DFT results

1. AsIn2P (space group P-6m2): GFN1-xTB (tight binding) (remark: doubtful: it relaxed to a cell whose proportions differ from the given one's by over 8%) total energy minus that of the P-3m1 configuration in which 12% of pairs are unlike 1.886 meV atom⁻¹
2. CNbTi (space group P-3m1), P-3m1 ordered phase, 25% dissimilar pairs: vdW-DF-cx (remark: doubtful: it includes the strain energy of another functional's geometry) total energy minus that of the P-3m1 configuration in which 12% of pairs are unlike 20.31 meV atom⁻¹